First-principles data

- monoclinic Sr2InSbN4 in C2/m: DFT-PBE mean electron mass 0.12 m_e
- trigonal In2SeS in P3m1, P3m1 chemical order, 17% hetero-pairs: PBE+D3(BJ) energy relative to the P-6m2 order with 33% unlike pairs -0.401 meV/atom
- cubic GeSiO4 in F-43m: rigid-ion Morse (force field) shear modulus (Hill average) 41.05 GPa, Young's modulus (Hill average) 110.9 GPa, elastic constant C11 152.5 GPa, elastic constant C12 109.0 GPa, elastic constant C44 62.67 GPa, Poisson's ratio (Hill average) 0.350
- trigonal Fe3Co4Ni2Ga3 in P-3m1: PET-OMat-S (machine-learned potential) bulk modulus 176 GPa